{"compound": "CoCr₂TiO₆", "space_group": "R3", "method": "r2SCAN+U", "shear modulus of elasticity [GPa]": 98.9, "modulus of elasticity [GPa]": 257, "Poisson ratio": 0.30, "mass per unit volume [g/cm3]": 5.09, "hydrostatic bulk modulus [GPa]": 215, "universal elastic anisotropy index": 0.02}
{"compound": "double perovskite Ba₂CaOsO₆", "method": "r2SCAN", "shear modulus of elasticity [GPa]": 61.4, "modulus of elasticity [GPa]": 158, "Poisson ratio": 0.29, "mass per unit volume [g/cm3]": 6.82, "hydrostatic bulk modulus [GPa]": 125, "universal elastic anisotropy index": 0.08}
{"compound": "Ag₃In₃SnS₈", "space_group": "R3̄m", "method": "r2SCAN", "shear modulus of elasticity [GPa]": 21.8, "modulus of elasticity [GPa]": 58.9, "Poisson ratio": 0.35, "mass per unit volume [g/cm3]": 5.47, "hydrostatic bulk modulus [GPa]": 64.7, "universal elastic anisotropy index": 1.9}
{"compound": "Sr₂P₂Se₆", "space_group": "P2₁/c", "method": "r2SCAN+rVV10", "shear modulus of elasticity [GPa]": 16.2, "modulus of elasticity [GPa]": 41.9, "Poisson ratio": 0.29, "mass per unit volume [g/cm3]": 4.43, "hydrostatic bulk modulus [GPa]": 33.1, "universal elastic anisotropy index": 0.68}